First-principles data

| Formula | Space group | Case | Functional | Remark | Result |
|---|---|---|---|---|---|
| cubic Ni₄AgS₈(001) surface | F4̄3m, No. 216 | 9.6 Å film | r2SCAN | - | density of states within about 0.2 eV of the Fermi level 0.449 states/eV per atom |
| rhombohedral InTeS₂(101̄0) surface | R3̄m, No. 166 | 6.5 Å film | WC | doubtful | density of states within about 0.2 eV of the Fermi level 0.287 states/eV per atom |
| rhombohedral LaZnAsN(112̄0) surface | R3m, No. 160 | 4.0 Å film | AM05 | - | density of states within about 0.2 eV of the Fermi level 0.996 states/eV per atom |
| orthorhombic V₃B₄(010) surface | Immm, No. 71 | 6.0 Å film | HSE06 | - | density of states within about 0.2 eV of the Fermi level 0.193 states/eV per atom; spin polarisation near the Fermi level -35.64 %; largest spin moment on one atom 1.830 μB |